DFT results

* hexagonal GaN, Au-on-Ga substitution, charge +1, spin 3/2, about C3v symmetry, nucleus: Ga with 4 N at 1.94 to 1.96 Å, 3.23 Å from the atom with the most spin, mean of 3 alike: PBEsol on HSE06 geometries ⁶⁹Ga nuclear quadrupole coupling eQV_zz/h 10.3 MHz, atomic spin population (Voronoi partitioning) 0.006 electrons
* β-Ga2O3 (C2/m), In on Ga's site next to Mg on Ga's site, charge +1, spin 1, on the Ga site with 6 O at a mean 2.00 Å and the Ga site with 6 O at a mean 2.00 Å, about C1 symmetry, nucleus: Ga with 4 O at 1.81 to 1.92 Å, 1.92 Å from the atom with the most spin: DD-PBE0 on HSE06 geometries ⁶⁹Ga nuclear quadrupole coupling eQV_zz/h 33.1 MHz, atomic spin population (Voronoi partitioning) -0.005 electrons
* α-Al2O3, Ga-on-Al substitution adjacent to a Mg-on-Al substitution, charge +2, spin 3/2, about C1 symmetry, nucleus: Ga with 6 O at 1.87 to 2.08 Å, part of the defect, 4.92 Å from the atom with the most spin: PBEsol on HSE06 geometries (remark: the sign means little, as η is near 1) ⁶⁹Ga nuclear quadrupole coupling eQV_zz/h 12.2 MHz
* tetragonal GeO2, Ga-on-Ge substitution adjacent to a Ga-on-Ge substitution, charge 0, spin 1, about Cs symmetry, nucleus: Ga with 6 O at 1.89 to 2.06 Å, part of the defect, 2.06 Å from the atom with the most spin: PBEsol on HSE06 geometries (remark: not a gapped ground state in this method) ⁶⁹Ga nuclear quadrupole coupling eQV_zz/h -11.9 MHz, atomic spin population (Voronoi partitioning) -0.005 electrons
* MgO (Fm-3m), Ga on Mg's site next to Sc on Mg's site, charge -1, spin 1/2, about C2v symmetry, nucleus: Ga with 6 O at 2.19 to 2.44 Å, part of the defect, 2.71 Å from the atom with the most spin: HSE06 ⁶⁹Ga nuclear quadrupole coupling eQV_zz/h -12.3 MHz, asymmetry parameter η 0.78, atomic spin population (Voronoi partitioning) 0.035 electrons, s contribution to the site's PAW-sphere spin magnetisation -0.027 electrons, p-orbital spin population in the atom's PAW sphere 0.024 electrons, d-orbital spin population in the atom's PAW sphere 0.006 electrons
* monoclinic ZrO2 (P21/c, monoclinic), Ga-on-Zr substitution adjacent to a Ti-on-Zr substitution, charge 0, spin 1/2, about C1 symmetry, nucleus: Ga with 4 O at 1.90 to 1.99 Å, part of the defect, 2.61 Å from the atom with the most spin: DD-PBE0 on HSE06 geometries (remark: a lower, rearranged state exists) ⁶⁹Ga nuclear quadrupole coupling eQV_zz/h 25.8 MHz, atomic spin population (Voronoi partitioning) -0.004 electrons